Simulation summary

Ru (space group P6_3/mmc), C at an interstitial site adjacent to a monovacancy / DFT (PBEsol) (remark: not checked against measurements) / formation energy relative to the most stable C site: 2.05 eV